First-principles data

| crystal | case | method | remark | ET,vert(0→-1) − EV(Si0.75Ge0.25) [eV] | structural relaxation energy after vertical charging, q = 0 to q = -1 [eV] | ET,vert(-1→0) − EV(Si0.75Ge0.25) [eV] | structural relaxation energy after vertical charging, q = -1 to q = 0 [eV] | ΔQ (0/-1) [amu^½ Å] |
|---|---|---|---|---|---|---|---|---|
| a Si dangling bond (backed by two Si and one Ge) near the interface of SiO2 on Si0.75Ge0.25(110) strained to Si | 0.9 Å into the Si0.75Ge0.25 from interface 2 | HSE06 | one site in one model; this method failed its lab check on Si and SiC | 1.19 | 0.29 | 0.49 | 0.40 | 2.9 |